Simulation summary

transition-state theory on rev-vdW-DF2//r2SCAN+rVV10 gives the reaction Hf(NMe2)4 → C8H23HfN4* + H* (by C-H scission; Hf(NMe2)4 = tetrakis(dimethylamido)hafnium) at a full inhibitor layer of iodoethane (bound by EtI → C2H4* + I* + ½ H2; 2.7 per nm²) on bare W(110) (1.48 nm² cell, gas at 10 Pa) (remark: not checked against measurements; the inhibitors move aside, over an unknown barrier; with estimated vibrations) an Arrhenius parameter Ea for the rate constant from the adsorbed state at 250 °C of 1.07 eV, a log k (base 10, k in s⁻¹) for the surface reaction from the adsorbed state at 250 °C of -1.8, a log10 of the backward rate constant (s⁻¹) at 250 °C of 7.5 and a log10 of the reactive uptake coefficient at 250 °C of -15.5.

optB88-vdW//rev-vdW-DF2 predicts that cyclo[C(CC)CHCH(O)CHCHCH]_ad + O_ad → cyclo[C(CC)CCH(O)CHCHCH]_ad + OH_ad on the (111) surface of Mo (remark: not checked against measurements) has a reaction energy at infinite separation of the adsorbed species of 0.27 eV.

HSE gives the C interstitial (C_i) in monoclinic HfO2 (spin magnetic moments of 1 and 0 μB in charge states +1 and 0, respectively) (remark: such values missed their lab check) an E(q = +1, Req of q = 0) − E(q = +1, Req of q = +1) of 1.49 eV, a dimensionless Huang–Rhys coupling constant S for the defect relaxing in charge state +1 from its charge 0 geometry of 37, a 1D effective phonon energy ħΩ, charge +1, +1/0 CCD of 36 meV, an E(q = 0, Req of q = +1) − E(q = 0, Req of q = 0) of 1.50 eV, a dimensionless Huang–Rhys coupling constant S for the defect relaxing in charge state 0 from its charge +1 geometry of 31 and a 1D effective phonon energy ħΩ, charge 0, +1/0 CCD of 44 meV.

rev-vdW-DF2 predicts that C2H5 adsorbed on Si-terminated C49-TiSi2(021) (axes a < c < b) has a closest C(ads)–Si(surf) contact of 1.92 Å, a closest H(ads)–Ti(surf) contact of 2.13 Å, a r_max(C–H), adsorbate-internal bonds of 1.13 Å and an intra-adsorbate C–C bond length of 1.53 Å.

r2SCAN with HSE06 band edges gives Mo substituting for Al (Mo_Al) in Al7BN8 in Cm, monoclinic (at the 4b lattice site of an ordered alloy, with 4 nitrogen neighbours averaging 1.90 Å from the site, grown to favour this defect most, with molybdenum at a chemical potential of 0 eV and aluminum at -2.17 eV, taking the pure elements as zero) (remark: the host itself is unstable; the chemical potentials are unsure; an unsure finite-size correction; not checked against measurements) an energy of formation for net charge +3 with the electron chemical potential at the VBM of -4.51 eV.

LAK on r2SCAN geometries predicts that a Zn atom (bonded to 4 O; 3.46 Å from the defect) at an O vacancy holding one H (charge +1; as H on metal; the missing O was bonded to 3 In and 1 Zn; nearest metals Zn at 2.0 Å, In at 2.2 Å, In at 2.2 Å, In at 2.7 Å and Zn at 3.3 Å) in amorphous InZnO_x (In/Zn = 1/1) (remark: such values missed their lab check; a learned potential made the glass) has an electric quadrupole interaction constant C_Q(⁶⁷Zn) of 11.1 MHz.

RPBE on rescaled rev-vdW-DF2 geometries gives a single boron atom substituted into the iridium lattice 4.4 Å beneath the (111) face (optimized geometry has B off its nominal site) (remark: the same calculation in rev-vdW-DF2 missed its lab check on pure metals) an E_subst for B replacing Ir, with μ(B) = E(BH3, gas) − (3/2)E(H2, gas) and μ(Ir) = E(solid Ir) per atom of 0.73 eV.

LAK on r2SCAN geometries predicts that an O atom (bonded to 3 In and 1 Ga; 3.47 Å from the defect) at interstitial H (charge +1; as a hydroxyl; nearest metals In at 2.5 Å, In at 2.7 Å, Ga at 2.7 Å, Ga at 2.9 Å and In at 3.1 Å) in InGaZnO4 in the amorphous phase (remark: such values missed their lab check; a learned potential made the glass) has a C_Q(¹⁷O) of -2.39 MHz.

binary-encounter-Bethe (BEB) theory on Hartree-Fock orbitals with an ωB97M-V threshold predicts that gaseous Ta(NH2)2 (name: diamidotantalum) (remark: not checked against measurements; Hartree-Fock's electronic state may differ from DFT's) has a Maxwellian-averaged ionization rate coefficient at an electron temperature of 2 eV of 1.4e-15 m³/s, a Maxwellian-averaged ionization rate coefficient at an electron temperature of 3 eV of 6.6e-15 m³/s, a Maxwellian-averaged ionization rate coefficient at an electron temperature of 5 eV of 2.7e-14 m³/s and a Maxwellian-averaged ionization rate coefficient at an electron temperature of 10 eV of 1e-13 m³/s.

HSE06 ΔSCF on r2SCAN+rVV10 geometries predicts that a surface Si atom (bonded to 3 Si, and to Si of the adsorbate; 0.4 Å below the adsorbate-free surface's top heavy atom; one of 2 alike) beside intact adsorbed SiCl2 on bare Si(100), with buckled dimers (p(2×2)) (coverage 0.85 per nm²) (remark: its lab check passed, but had no case like this; at best metastable, as a reacted form is lower) has a Si 2p3/2 BE (vs. E_vac of the adsorbate-free surface, one-point calibration to experiment) of 104.08 eV and a binding energy offset of the silicon 2p3/2 photoemission peak from the substrate's own peak of -0.21 eV.

RPBE on r2SCAN+rVV10 geometries predicts that isolated Rh atom on substrate-free 1T-HfS2 single layer with a cross-layer S vacancy pair on nearest-neighbour top and bottom sites (remark: the same calculation in r2SCAN+rVV10 missed its lab check) has a depth of the deepest binding site below the free-atom energy (positive if bound) of 5.82 eV, an ETS (through-sheet penetration, free atom = 0) of -4.19 eV, a most favorable site energy, adatom on the perfect sheet as reference of -2.20 eV and an energy change from an adatom on the pristine sheet to the transition state for crossing the sheet of -0.58 eV.

rev-vdW-DF2 gives the band of the C-C stretch of CH bonded to two C and Ru (the higher in wavenumber of 2 such; 2 modes per cell) at the reacting site after the step O-H* + RuCp2 → O-Ru(C5H5)* + CpH on SiO2(101) (α-cristobalite, 4.9 single silanols/nm²) (cell area 1.6 nm²) (remark: the product may have lower forms) an average length of the bonds undergoing the stretching vibration of 1.442 Å.

HSE06 (relaxed in HSE06) + transition-state theory with r2SCAN prefactors predicts that an O vacancy with two H inside, in amorphous InZnO (cation ratio In:Zn = 1:2) (site-averaged) (remark: a learned potential made the glass; not checked against measurements; a larger cell would probably lower r2SCAN's barrier at some sites) has a log10 rate constant (s⁻¹) for the lowest-barrier formation of H2 from two metal-bound H, q = 0, T = 100 °C of -2.2, a log10 rate constant (s⁻¹) for the lowest-barrier formation of H2 from two metal-bound H, q = 0, T = 250 °C of 2.2 and a log10 rate constant (s⁻¹) for the lowest-barrier formation of H2 from two metal-bound H, q = 0, T = 400 °C of 4.7.

a collision-limit estimate on ωB97M-V//PBE0-D3(BJ) gives the gas-phase reaction [Sn(OH)2]2 → 2 Sn(OH)2 (remark: not checked against measurements) an upper limit of log10 k∞ (k∞ in s⁻¹) at 200 °C of 1.2, an upper limit of log10 k∞ (k∞ in s⁻¹) at 300 °C of 4.2 and an upper limit of log10 k∞ (k∞ in s⁻¹) at 400 °C of 6.3.

r2SCAN-D4/SMD//B3LYP-D4 with 12 explicit outer waters predicts that the aqueous equilibrium [Co(H2O)6]²⁺ + SO3²⁻ ⇌ [Co(SO3)(H2O)5] + H2O (ligand, in any protonation state: sulfite) (remark: the same calculation in ωB97M-V/SMD missed its lab check; the method's mean absolute error on like measurements is 1.9 log units) has a log10 of the association constant at 25 °C of 6.4.

r2SCAN-D4/SMD//B3LYP-D4 gives the reaction in which H2O2 in water oxidizes the silicon–germanium bond of the SiGe model cluster Si(GeH3)2(OH)-GeH3 (extra explicit H2O: 3, etchant: 1 mol/L, path: alternative to lowest found, mechanism: multistep oxidation) (remark: this method missed its lab check; ωB97M-V's barriers for Ge and SiGe are far above those from measured etch rates) a Gibbs free energy of activation ΔG‡ at 25 °C for the greatest climb from the reactants or any previously reached minimum of 63.1 kJ/mol.

rev-vdW-DF2//r2SCAN+rVV10 predicts that the etch step *AlCl + *OH + HF(g) + HF(g) → *AlCl-F + HF(g) + H2O(g) (HF turning OH into H2O, with a second HF as the proton's relay) on chlorinated α-Al2O3(0001), with 5.1 terminal Cl and 5.1 bridging OH per nm² (1.37 nm² cell) (remark: not checked against measurements; includes a rearrangement after desorption; the product is barely a minimum) has a ΔE_des for removal of both gas-phase products of -0.45 eV.

r2SCAN on HSE06 geometries predicts that a N–vacancy defect pair (N_C–Va_Si) in 4H-SiC (4H polytype, charge -1, spin 1, on the hexagonal site of C and the quasi-cubic site of Si, about Cs symmetry, nucleus: Si with 4 C at 1.84 to 1.90 Å, 1.84 Å from the atom with the most spin, mean of 2 alike) has a local spin population from Voronoi analysis of 0.013 electrons.

r2SCAN+rVV10 gives ZnS (wurtzite), Ca content 16.7% of cation sites (unstressed single-domain crystal, disorder represented by a single Zn40Ca8S48 quasirandom cell) (remark: not checked against measurements; uncertain, as one strain is very soft; functionals disagree widely) a d33 of 19.9 pm/V.

HSE gives wurtzite-type GaN with magnesium substituted on 6.25% and tungsten on 2.08% of the cation sites (relaxed lattice parameters and positions (zero stress), one Ga44Mg3WN48 SQS, no configurational averaging) (remark: not checked against measurements) a kt² of 1.8 %.

DD-PBE0 gives amorphous gallium zinc oxide (1:5 Ga:Zn) with one O replaced by N (original O-site coordination: 1 Ga + 3 Zn at 1.87, 2.02, 2.03 and 2.12 Å, respectively) (remark: a learned potential made the glass; not checked against measurements, and a related check on crystals missed; a single hole may be bound too weakly; one site in one model) a charge-state transition level (+1/0) under the CBM of 1.79 eV, a charge-state transition level (0/−1) under the CBM of 1.51 eV, a charge-state transition level (+1/0) referenced to the VBM of 1.80 eV and a charge-state transition level (0/−1) referenced to the VBM of 2.09 eV.

r²SCAN predicts that As substituting for O (As_O) in ferroelectric NbLiO3 in R3c, rhombohedral has a net atomic charge of As from Bader analysis, defect charge state +3 of 0.83 e, a net atomic charge of As from Bader analysis, defect charge state +1 of -0.11 e and a net atomic charge of As from Bader analysis, defect charge state -1 of -0.94 e.

r2SCAN+rVV10 predicts that wurtzite GaN doped with Sc (25% of all cation sites), with the dopants filling adjacent c-planes in sequence (Ga36Sc12N48 periodic cell, no epitaxial constraint, relaxed lattice) (remark: not checked against measurements) has a kt² of 2.0 %.

ωB97X-D3(BJ) predicts that gaseous Pd(CO)2⁺ (doublet, cation of: dicarbonylpalladium) has a zero point energy (ZPE) of 0.422 eV, a lowest vibrational frequency in the harmonic approximation of 69 cm-1 and a highest harmonic vibrational frequency of 2350 cm-1.